{"formula": "hydroxylated hexagonal La2O3(0001) surface at a coverage of 10.0 OH nm⁻²", "case": "Mo atom (bonded to 2 O and 2 Cl, and to 2 O of the surface) of intact adsorbed MoO2Cl2, coverage = 0.83/nm2", "xc": "r2SCAN ΔSCF on r2SCAN+rVV10 geometries", "remark": "not checked against measurements; one of several forms of this termination; the surface is metastable, as it has a lower form; partly dissociated, with a bond stretched by over 18%; a bond of the surface opens; a little less sure, as it converged slowly; less sure for a transition metal in a compound", "Mo 3d5/2 core-level shift (CLS) referenced to Mo with 2 O and 2 Cl neighbors in the free MoO2Cl2 molecule [eV]": -3.65, "Mo 3d5/2 binding energy shift due to final-state effects (reference: Mo attached to 2 O and 2 Cl in an isolated MoO2Cl2 molecule) [eV]": -1.62}
{"formula": "Si(100)-(2×1):H with H–Si–Si–H dimers", "case": "Mo atom (in Cl4HMo; bonded to H and 4 Cl) of reacted MoOCl4 (split into Cl4Mo (on H) and O (on Si)), coverage = 0.85/nm2", "xc": "r2SCAN ΔSCF on r2SCAN+rVV10 geometries", "remark": "not checked against measurements; other products may be lower; less sure, as electrons probably drifted into a level that the hole pulls down; about the mean of a spin-split line; less sure for a transition metal in a compound", "shift in molybdenum 3d5/2 binding energy from that of molybdenum bonded to O and 4 Cl in MoOCl4 vapour [eV]": -4.69, "screening-induced part of the Mo 3d5/2 core-level shift relative to the Mo bonded to O and 4 Cl in free MoOCl4 molecules [eV]": -1.64}